{"compound": "Li2SrGa2", "space_group": "I4/mmm, tetragonal", "system": "+3% equibiaxial strain in (001), other strain components zero", "method": "LDA", "calculated bandgap [eV]": 0.00}
{"compound": "CaMgAsBr", "space_group": "Pmm2", "method": "PBE", "calculated bandgap [eV]": 1.02}
{"compound": "Sn4C3Ge", "space_group": "Amm2, orthorhombic", "method": "PBE+D3(BJ)", "calculated bandgap [eV]": 0.00}
{"compound": "Cu2O", "space_group": "Pn-3m", "experimental value": "band gap 2.17 eV", "method": "GW (G0W0@PBE)", "calculated bandgap [eV]": 1.30}
{"compound": "ordered Hf0.5Zr0.5SnS4", "space_group": "C2/m, monoclinic", "system": "uniaxial strain ∥ [010]: +0.5%", "method": "PBE", "calculated bandgap [eV]": 0.31}
{"compound": "TlYTe2", "space_group": "I4/mcm, tetragonal", "method": "GW (G0W0@PBE)", "calculated bandgap [eV]": 1.78}
{"compound": "Sn3GeO8", "space_group": "I-42m", "method": "HSE06@PBE", "calculated bandgap [eV]": 2.20}
{"compound": "Cd3HgSTe3", "space_group": "Pmm2", "system": "on the lattice of Zn3HgSTe3", "method": "r²SCAN+SOC", "calculated bandgap [eV]": 0.58}